DFT results

Task: estimate the DFT (r2SCAN) result for the Ni vacancy on Al/Ni-terminated D513 Ni2Al3(01-11) (ideal cut, lowest-energy termination) (remark: this method missed its lab check on pure metals' adatoms; this ideal face wouldn't be stable in equilibrium).
Answer: diffusion barrier E_m along [100] 2.08 eV

Q: What does DFT (r2SCAN) give for vacancy-mediated oxygen diffusion on the nitrogen sublattice in w-aluminum nitride (path: the lowest for long-range travel within one plane, charge +2) (remark: the pair may not be bound; a doubtful electronic state; not checked against measurements)?
A: The activation energy for migration is 4.42 eV.